{"formula": "maslovite (BiPtTe)", "case": "r²SCAN geometry", "xc": "r2SCAN+SOC + Boltzmann transport with a constant relaxation time", "remark": "the same calculation in r2SCAN missed its lab check on Hall coefficients for a constant mean free path; without dispersion, so weakly bound layers or chains may lie too far apart; the mean Hall coefficient's sign depends on the scattering that is assumed", "ordinary weak-field Hall coefficient at 295 K (negative if electron-like) [×10⁻¹⁰ m³/C]": -2.43}
{"formula": "Mo3CoB3", "sg": "Cmcm", "case": "r2SCAN structure, axes a < b < c", "xc": "PBEsol + Boltzmann transport with a constant mean free path", "remark": "the same calculation in r2SCAN missed its lab check; a component's sign depends on the scattering that is assumed", "ordinary weak-field Hall coefficient at 295 K (negative if electron-like) (field along a) [×10⁻¹⁰ m³/C]": 1.61, "ordinary weak-field Hall coefficient at 295 K (negative if electron-like) (field along b) [×10⁻¹⁰ m³/C]": 0.263, "ordinary weak-field Hall coefficient at 295 K (negative if electron-like) (field along c) [×10⁻¹⁰ m³/C]": -1.55, "ordinary weak-field Hall coefficient at 295 K (negative if electron-like) (averaged over directions) [×10⁻¹⁰ m³/C]": 0.107}
{"formula": "Ni4B3", "sg": "C2/c", "case": "r2SCAN structure, axes b < a < c", "xc": "PBEsol + Boltzmann transport with a constant relaxation time", "remark": "the same calculation in r2SCAN missed its lab check on Hall coefficients for a constant mean free path; a component's sign depends on the scattering that is assumed", "ordinary weak-field Hall coefficient at 295 K (negative if electron-like) (averaged over directions) [×10⁻¹⁰ m³/C]": 0.760}
{"formula": "ZrCu2Cd", "sg": "Fm-3m", "case": "r2SCAN structure", "xc": "r2SCAN + Boltzmann transport with a constant mean free path", "remark": "this method missed its lab check", "ordinary weak-field Hall coefficient at 295 K (negative if electron-like) [×10⁻¹⁰ m³/C]": 3.74}
{"formula": "KHg2", "sg": "Imma", "case": "r2SCAN structure, axes a < b < c", "xc": "LAK + Boltzmann transport with a constant relaxation time", "remark": "the same calculation in r2SCAN missed its lab check on Hall coefficients for a constant mean free path", "ordinary weak-field Hall coefficient at 295 K (negative if electron-like) (field along a) [×10⁻¹⁰ m³/C]": -4.09, "ordinary weak-field Hall coefficient at 295 K (negative if electron-like) (field along b) [×10⁻¹⁰ m³/C]": -4.84, "ordinary weak-field Hall coefficient at 295 K (negative if electron-like) (field along c) [×10⁻¹⁰ m³/C]": -2.62, "ordinary weak-field Hall coefficient at 295 K (negative if electron-like) (averaged over directions) [×10⁻¹⁰ m³/C]": -3.85}
{"formula": "C15 HfW2", "sg": "Fd-3m", "xc": "r2SCAN + Boltzmann transport with electron-phonon scattering", "remark": "this method missed its lab check on Hall coefficients for a constant mean free path", "ordinary weak-field Hall coefficient at 295 K (negative if electron-like) [×10⁻¹⁰ m³/C]": 1.68, "phonon-limited Hall mobility at 295 K [cm²/(V s)]": 16}
{"formula": "tetragonal Hf2In5", "sg": "P4/mbm", "case": "r²SCAN geometry", "xc": "PBEsol + Boltzmann transport with a constant mean free path", "remark": "the same calculation in r2SCAN missed its lab check; so anisotropic that a polycrystal's value can lie far from the mean", "ordinary weak-field Hall coefficient at 295 K (negative if electron-like) (field along a) [×10⁻¹⁰ m³/C]": 10.1, "ordinary weak-field Hall coefficient at 295 K (negative if electron-like) (field along c) [×10⁻¹⁰ m³/C]": 2.25, "ordinary weak-field Hall coefficient at 295 K (negative if electron-like) (averaged over directions) [×10⁻¹⁰ m³/C]": 7.47}
{"formula": "hexagonal Lu5Ge3C", "sg": "P63/mcm", "case": "r²SCAN geometry", "xc": "r2SCAN + Boltzmann transport with a constant mean free path", "remark": "this method missed its lab check; the bands' parts of the mean Hall coefficient nearly cancel, so unequal scattering could change even its sign; so anisotropic that a polycrystal's value can lie far from the mean", "ordinary weak-field Hall coefficient at 295 K (negative if electron-like) (field along a) [×10⁻¹⁰ m³/C]": 10.4, "ordinary weak-field Hall coefficient at 295 K (negative if electron-like) (field along c) [×10⁻¹⁰ m³/C]": -13.5, "ordinary weak-field Hall coefficient at 295 K (negative if electron-like) (averaged over directions) [×10⁻¹⁰ m³/C]": 2.42}